We ran transition-state theory on r2SCAN+rVV10 on the reaction Si-H* + SiH3Me → Si-SiH2Me* + H2 (SiH3Me = methylsilane) on Si(110), with one H on each top Si atom (1.25 nm² cell, gas at 10 Pa) (remark: not checked against measurements) and found that its log10 of the prefactor of desorption of the gaseous product in s⁻¹ (250 °C) is 11.2 and its log10 of the rate constant of desorption of the gaseous product in s⁻¹ (250 °C) is 11.7.
When the reaction O-H* + SiH3(nBu) → O-SiH2(nBu)* + H2 (SiH3(nBu) = butylsilane) on amorphous SiO2 surface with an OH density of 4.1 nm⁻² (in-plane cell area 1.45 nm², pressure of the gas 10 Pa) is calculated with transition-state theory on r2SCAN+rVV10 (remark: not checked against measurements; one patch of a glass that a learned potential made; the slab has a lower form), the log10 of the prefactor of desorption of the gaseous product in s⁻¹ (250 °C) is 11.9 and the log10 of the rate constant of desorption of the gaseous product in s⁻¹ (250 °C) is 12.4.